First-principles data

## Zr4BN2 in Cmcm, orthorhombic, (130) face
r2SCAN results
surface energy per unit area: 1.89 J m⁻²

## La3MgAlS7 (lanthanum magnesium aluminum sulfide) in P63, hexagonal
r2SCAN results
magnetic moment: 0.00 Bohr magnetons per atom